Computed values

1. NaLiV₂O₆ (C2/c, no. 15): DFT-PBE (remark: doubtful: the cell and its end members may not have kept one structure) ΔH_mix relative to NaVO₃ (C2/c) and LiVO₃ (C2/c) -5.988 meV per atom